DFT results

[DFT-r2SCAN] rubidium bismuth fluoride RbBi₂F₇ [Pmmn]: calculated energy band gap = 4.63 eV
[DFT-r2SCAN] lithium digermanate [Ccc2]: calculated energy band gap = 4.13 eV
[DFT-HSE06] SbAsO₃ [P2₁/c]: calculated energy band gap = 4.33 eV
[DFT-HSE06] Ge₆Si [R3̄]: calculated energy band gap = 0.99 eV
[DFT-HSE06] Cs₃RbAgAu₃ intermetallic [R3̄m]: calculated energy band gap = 0.00 eV
[DFT-r2SCAN] SrGa₂GeO₆ [C2/m]: calculated energy band gap = 4.16 eV
[DFT-HSE06] ordered K₀.₅Na₀.₅TaO₃ [R3]: calculated energy band gap = 3.76 eV
[DFT-HSE06] Al(HF₂)F₂ [Cccm]: calculated energy band gap = 10.24 eV
[DFT-r2SCAN] Rb₃Au₃Bi₂ intermetallic [R3̄m]: calculated energy band gap = 1.24 eV
[G0W0 with spin-orbit coupling] magnesium tin phosphide MgSnP₂ [I4̄2d]: calculated energy band gap = 2.29 eV
[DFT-HSE06] LiCaIrH6 [R3m]: calculated energy band gap = 5.27 eV
[DFT-HSE06] thallium lead lanthanum chloride TlPbLaCl₆ [P6̄]: calculated energy band gap = 4.15 eV
[r2SCAN+rVV10] geikielite (MgTiO3) [R-3], no spin: calculated energy band gap = 4.06 eV [experiment: MgTiO3 (R-3): band gap = 3.7 eV (298 K)]
[GW (G0W0 from r2SCAN)] K₂TeS₂ [Imm2]: calculated energy band gap = 2.45 eV
[DFT-HSE06] Cs2(N3)Cl [I4/mmm]: calculated energy band gap = 5.37 eV
[DFT-HSE06] potassium gold selenide KAuSe [Cmcm]: calculated energy band gap = 2.80 eV
[DFT-HSE06] KLiWO4 [P63]: calculated energy band gap = 6.18 eV
[DFT-HSE06] Tl3AgI4 [I-43m]: calculated energy band gap = 2.37 eV
[DFT-HSE06] Na₅(HPO₄)(PO₄) [Pmn2₁]: calculated energy band gap = 5.47 eV
[DFT-HSE06] tin monosulfide [P6₃mc]: calculated energy band gap = 0.75 eV [experiment: SnS (herzenbergite, Pnma): band gap = 1.1 eV (indirect)]
[DD-RSH-CAM with spin-orbit coupling] lead iodide [Pnnm]: calculated energy band gap = 2.32 eV [experiment: PbI2 (P-3m1): band gap = 2.4 eV (approximate)]
[DFT-HSE06] cesium lead oxide Cs₂Pb₂O₃ [R3̄m]: calculated energy band gap = 2.09 eV
[DFT-r2SCAN] ordered Cs₀.₅Na₀.₅Se [R3̄m]: calculated energy band gap = 0.00 eV
[DFT-r2SCAN] niobium oxytrichloride [Ama2]: calculated energy band gap = 3.56 eV